Simulation summary

DFT (PBEsol) predicts that ZrP2 (space group Pnma) (+3% uniaxial strain along [010]) has a density of states within about 0.4 eV of the Fermi energy of 0.182 states/eV per atom.
revPBE predicts that CdSnCu2Se4 (space group C2, no. 5) has a density of states within about 0.4 eV of the Fermi energy of 0.466 states/eV per atom.
DFT (PBE) predicts that Ti2NbTaSi8 (space group Pmm2, no. 25) has a density of states within about 0.4 eV of the Fermi energy of 0.380 states/eV per atom.
DFT-LDA predicts that CoNiO2 (space group P2/m, no. 10) ((001) biaxial strain, ε = -1.2%) (remark: doubtful) has a density of states within about 0.4 eV of the Fermi energy of 0.970 states/eV per atom.